Simulation summary

When substitutional tungsten on the silicon site in 4H-silicon carbide (4H polytype, charge 0, spin 1, on the quasi-cubic site of Si, about C3v symmetry, nucleus: W with 4 C at 2.02 to 2.07 Å, part of the defect and with the most spin) is calculated with PBEsol on HSE06 geometries, the atomic spin population (Voronoi partitioning) is 1.228 electrons.